Calculations on ReO in Pm-3m with PBE yield a net magnetic moment μ of 0.0 μ_B/atom.
With r2SCAN+U, we obtain for K3CoO2(O2) in Pmmm (remark: the magnetic order is undecided) a net magnetic moment μ of 0.5 μ_B/atom.